r2SCAN with semicore states predicts that an O atom (bonded to 1 In, 1 Ga and 1 Zn at 1.79 to 2.10 Å) in low-density amorphous InGaZnO4 (5.53 g/cm³) (pristine structure from quench run 8) (remark: such values missed their lab check; a learned potential made the glass) has a ¹⁷O quadrupole coupling constant (C_Q) of 4.13 MHz.